{"formula": "aluminum gallium oxide AlGaO3", "sg": "Pm", "xc": "DFT-PBEsol", "mean electronic relative permittivity": 3.786, "long-wavelength refractive index (mean over directions)": 1.946}
{"formula": "Ga4TeSeS2", "sg": "Pm", "xc": "DFT-PBE", "remark": "doubtful", "mean electronic relative permittivity": 8.575, "long-wavelength refractive index (mean over directions)": 2.928}
{"formula": "Ag4Br3Cl", "sg": "Pm-3m", "xc": "DFT (r2SCAN)", "mean electronic relative permittivity": 5.042, "long-wavelength refractive index (mean over directions)": 2.245, "birefringence (extraordinary less ordinary index)": 0.000}
{"formula": "ZrSiC2", "sg": "P6_3mc", "xc": "DFT-PBEsol", "remark": "doubtful", "mean electronic relative permittivity": 14.56, "long-wavelength refractive index (mean over directions)": 3.816}
{"formula": "Al4PSbAs2", "sg": "Cm", "xc": "DFT-PBE", "remark": "doubtful", "mean electronic relative permittivity": 9.991, "long-wavelength refractive index (mean over directions)": 3.161}
{"formula": "Cs2H4AsPO8", "sg": "Pm", "xc": "DFT-PBEsol", "mean electronic relative permittivity": 2.530, "long-wavelength refractive index (mean over directions)": 1.591}
{"formula": "Cs6Cu2SO", "sg": "P-3m1", "xc": "DFT-PBEsol", "mean electronic relative permittivity": 4.433}
{"formula": "TaNbP2O10", "sg": "P4mm", "xc": "DFT-PBEsol", "mean electronic relative permittivity": 4.155, "long-wavelength refractive index (mean over directions)": 2.038, "birefringence (extraordinary less ordinary index)": 0.026}